Calculated properties

r²SCAN+rVV10 predicts that SrSn2I6 (C2/m) has a shortest Sn–I bond length of 3.17 Å and a shortest Sr–I bond length of 3.25 Å. DFT (r2SCAN) gives Pa3Rh3Sb4 (I-43d) a shortest Rh–Sb bond length of 2.69 Å and a shortest Pa–Rh bond length of 2.94 Å. r²SCAN+rVV10 gives Ge2As2Te5 (P-3m1) a shortest As–Te bond length of 2.83 Å and a shortest Ge–Te bond length of 2.93 Å. r²SCAN+rVV10 gives BaPdGa intermetallic (P4/nmm) a shortest Pd–Ga bond length of 2.57 Å and a shortest Ba–Pd bond length of 3.32 Å. DFT (r2SCAN) gives barium copper oxide (Ba2CuO3) (Immm) a shortest Cu–O bond length of 1.92 Å and a shortest Ba–O bond length of 2.69 Å. r²SCAN+rVV10 gives platinum vanadium telluride (PtVTe4) (C2/m) a shortest Pt–Te bond length of 2.68 Å and a shortest V–Te bond length of 2.74 Å. DFT (r2SCAN) predicts that strontium gallium tantalum oxide (Sr2GaTaO6) (I4/m) has a shortest Ga–O bond length of 1.98 Å, a shortest Ta–O bond length of 1.98 Å and a shortest Sr–O bond length of 2.64 Å. DFT (r2SCAN) predicts that strontium iron iridium oxide (Sr6FeIr2O12) (C2/m) has a shortest Ir–O bond length of 1.94 Å, a shortest Fe–O bond length of 1.98 Å and a shortest Sr–O bond length of 2.43 Å. DFT (r2SCAN) predicts that scheelite-type BaWO4 has a shortest W–O bond length of 1.78 Å and a shortest Ba–O bond length of 2.75 Å. DFT (r2SCAN) predicts that lanthanum rhodium silicide (LaRhSi) (P213) has a shortest Rh–Si bond length of 2.32 Å and a shortest La–Rh bond length of 3.14 Å. DFT (r2SCAN) gives double perovskite Sr2CoOsO6 (I4/m) a shortest Os–O bond length of 1.93 Å, a shortest Co–O bond length of 1.97 Å and a shortest Sr–O bond length of 2.64 Å. r²SCAN+rVV10 gives Ba(SH)2 (P-3m1) a shortest H–S bond length of 1.34 Å and a shortest Ba–S bond length of 3.18 Å.